Calculated properties

- extra O atom at an interstitial site near the amorphous HfO2/amorphous Al2O3 interface, site in a-Al2O3 at 0.9 Å from interface no. 2, bound to 2 O in the +2 state and to 2 Al plus 2 Hf in the -2 state: HISS (remark: one site in one model; a metastable level in HSE06; its depth differs with its charge; the same calculation in HSE06 missed its lab check) transition level above valence band of amorphous HfO2 (+2/+1) 1.63 eV
- an O vacancy with added S near the interface of amorphous HfO2 on amorphous SiO2, 0.3 Å into the amorphous HfO2 from interface 1: TASK (remark: one site in one model; a metastable level in HSE06; the passivant doesn't stay bonded at the defect; includes a wider rearrangement of the stack; an unsure charge correction; the same calculation in HSE06 missed its lab check) transition level above valence band of amorphous HfO2 (+6/+5) 3.16 eV